| formula | symmetry | functional | remark | density [g/cm³] |
|---|---|---|---|---|
| Ca(SCN)₂·2H₂O | Pnma | r2SCAN+rVV10 | - | 1.81 |
| YbCo6Ge6 | P6/mmm | r2SCAN | - | 9.18 |
| PuOSe | P4/nmm | r2SCAN | - | 10.7 |
| BiCrBO₅ | C2/c | r2SCAN+U | - | 7.07 |
| GaH₂P₃O₁₀·2H₂O | P2/c | r2SCAN+rVV10 | - | 2.69 |
| Ag₂BAsS₄ | Pmn2₁ | r2SCAN | - | 4.55 |
| Sc₂Mg₃Hf₂ | Cmmm | r2SCAN | elastically unstable | 5.27 |
| Sr₂CoTeO₆ | P1̄ | r2SCAN+U | - | 6.03 |
| Ba₁₇Ca₁₂ | I4̄3m | r2SCAN | - | 2.78 |
| SrSeF₆ | R3̄m | r2SCAN | - | 4.32 |
| In₃AlTe₄ | Pmn2₁ | r2SCAN+rVV10 | - | 5.60 |
| K₄SrSi₃O₉ | Ama2 | r2SCAN | - | 3.01 |
| CaYAgTeSe₂ | Cmcm | r2SCAN+rVV10 | elastically unstable | 5.47 |
| Ge₆₄O | P4̄3m | r2SCAN | - | 5.27 |
| Sr₂MgN₂ | Ibam | r2SCAN | elastically unstable | 4.43 |
| KCu₄Sb₂ | R3̄m | r2SCAN | - | 6.17 |